Calculated properties

Within rev-vdW-DF2, the reaction Rh(EtCp)(cod)* → Rh(cod)* + (EtCp)* on Rh(111) precovered with 5.7 CO per nm² (1.57 nm² cell, cod: 1,5-cyclooctadiene) (remark: this method missed its lab check on clean surfaces' barriers; any barrier to entering the layer is left out; the saddle is mainly another motion than the bond's breaking) is found to have an energy of the transition state relative to the gas-phase reactant of -2.28 eV.
Within r2SCAN+rVV10//rev-vdW-DF2, N2H4* → NH2NH* + H* on Mo(110) already carrying 6.2 × 10¹⁴ I adatoms/cm² (supercell area of 1.12 nm²) (remark: the same calculation in rev-vdW-DF2 missed its lab check on clean surfaces' barriers; any barrier to entering the layer is left out) is found to have an energy of the transition state relative to the gas-phase reactant of -0.41 eV.